First-principles data

| compound | case | functional | remark | result |
|---|---|---|---|---|
| bare a-Al₂O₃ | MoCl5 adsorbed on a full inhibitor layer of (dimethylamino)trimethylsilane (bound by SiMe3(NMe2) → SiC4H12N* + CH3*; 0.9 per nm²), 1.11 nm² supercell, gas pressure 10 Pa | transition-state theory on r2SCAN+rVV10 | not checked against measurements; one patch of a glass that a learned potential made; with estimated vibrations | log10(equilibrium coverage) of the molecularly adsorbed species at 400 °C, as a fraction of sites and with reactions neglected -4.5 |
| methylated amorphous SiO2 (a model of SiOCH), with 2.8 Si-CH3 and 1.4 OH per nm² | bis(ethylcyclopentadienyl)ruthenium adsorbed on a full inhibitor layer of HCOOH (bound by HCOOH + OH* → CHO2* + H2O; 1.4 per nm²), less one molecule per cell,, 1.45 nm² cell, gas at 10 Pa | transition-state theory on optB88-vdW//r2SCAN+rVV10 | not checked against measurements; one patch of a glass that a learned potential made; the slab may have a lower form; with estimated vibrations | log10(equilibrium coverage) of the molecularly adsorbed species at 250 °C, as a fraction of sites and with reactions neglected -6.7 |
| pristine Ru(0001) | tetrakis(ethylmethylamido)hafnium adsorbed on a full inhibitor layer of ethanol (bound by EtOH → C2H5O* + ½ H2; 5.7 per nm²), less one molecule per cell,, 1.57 nm² supercell, gas pressure 10 Pa | transition-state theory on rev-vdW-DF2//r2SCAN+rVV10 | not checked against measurements; with estimated vibrations | log10(equilibrium coverage) of the molecularly adsorbed species at 250 °C, as a fraction of sites and with reactions neglected -11.3 |
| pristine W(110) | MoCl5 adsorbed on a full inhibitor layer of butanethiol (bound by BuSH → C4H9* + S* + ½ H2; 2.7 per nm²), 1.48 nm² supercell, gas pressure 10 Pa | transition-state theory on optB88-vdW//r2SCAN+rVV10 | not checked against measurements; the inhibitors move aside, over an unknown barrier; with estimated vibrations | log10(equilibrium coverage) of the molecularly adsorbed species at 400 °C, as a fraction of sites and with reactions neglected 0.0 |
| pristine Cu(111) | RuO4 adsorbed on a full inhibitor layer of HCOOH (bound by HCOOH → CHO2* + ½ H2; 6.7 per nm²), less one molecule per cell,, 1.48 nm² supercell, gas pressure 10 Pa | transition-state theory on optB88-vdW//r2SCAN+rVV10 | not checked against measurements; with estimated vibrations | log10(equilibrium coverage) of the molecularly adsorbed species at 250 °C, as a fraction of sites and with reactions neglected 0.0 |
| non-crystalline HfO₂ with 6.7 surface OH groups per square nanometer | tetrakis(ethylmethylamido)hafnium adsorbed on a full inhibitor layer of butylphosphonic acid (bound by BuPO3H2 + OH* → PC4H10O3* + H2O; 3.3 per nm²), 1.19 nm² supercell, gas pressure 10 Pa | transition-state theory on rev-vdW-DF2//r2SCAN+rVV10 | not checked against measurements; one patch of a glass that a learned potential made; with estimated vibrations | log10(equilibrium coverage) of the molecularly adsorbed species at 250 °C, as a fraction of sites and with reactions neglected -10.5 |
| amorphous Si3N4 with 4.3 NH2 and 4.3 NH per nm² | MoCl5 adsorbed on a full inhibitor layer of benzotriazole (bound by benzotriazole + NH2* → C6H4N3* + NH3; 3.4 per nm²), less one molecule per cell,, 1.16 nm² cell, gas at 10 Pa | transition-state theory on optB88-vdW//r2SCAN+rVV10 | not checked against measurements; one patch of a glass that a learned potential made; the slab has a lower form; with estimated vibrations | log10(equilibrium coverage) of the molecularly adsorbed species at 400 °C, as a fraction of sites and with reactions neglected -4.6 |
| pristine Mo(110) | (diisopropylamino)silane adsorbed on a full inhibitor layer of butanethiol (bound by BuSH → C4H9S* + ½ H2; 5.9 per nm²), 1.54 nm² supercell, gas pressure 10 Pa | transition-state theory on rev-vdW-DF2//r2SCAN+rVV10 | not checked against measurements; with estimated vibrations | log10(equilibrium coverage) of the molecularly adsorbed species at 250 °C, as a fraction of sites and with reactions neglected -10.8 |